First-principles data

Formula, System, Method, Remark, Result
amorphous InGaZnO4 with a low mass density of 5.24 g cm⁻³, "O atom (bonded to 2 Ga and 1 Zn at 1.80 to 1.91 Å), quenched sample no. 2, free of defects", LAK on r²SCAN geometries, such values missed their lab check; a learned potential made the glass, quadrupole coupling C_Q of ¹⁷O 5.11 MHz
gas-phase dissociation AlMe(iBu)⁺ → AlMe⁺ + iBu, -, ωB97M-V//ωB97X-D3(BJ), not checked against measurements, dissociation energy at 0 K 3.70 eV